- (101) face of alpha-cristobalite (SiO2) bearing 4.9 chlorine atoms per square nanometer, Al atom (in C2H6Al; bonded to 2 C, and to Cl of the surface) of reacted AlMe3 (split into C2H6AlCl (with Cl from the slab, with no bond to the surface) and CH3 (on Si)), coverage = 0.61/nm2: HSE06 ΔSCF on r²SCAN+rVV10 geometries (remark: its lab check passed, but had no case like this; its calibration, in a metal, may not carry over; other products may be lower) binding energy E_b of the aluminum 2p3/2 level with respect to the vacuum level of the surface without adsorbates (calibrated to one measured line) 79.34 eV
- bare amorphous Al2O3, surface Al atom (bonded to 3 O, and to Ru of the adsorbate; 0.5 Å below the adsorbate-free surface's top heavy atom) beside intact adsorbed RuCp2, coverage 0.90 per nm²: r²SCAN ΔSCF on r²SCAN+rVV10 geometries (remark: its lab check passed, but had no case like this; one small patch, and a learned potential made the glass; its calibration, in a metal, may not carry over; a bond of the surface opens) binding energy E_b of the aluminum 2p3/2 level with respect to the vacuum level of the surface without adsorbates (calibrated to one measured line) 80.21 eV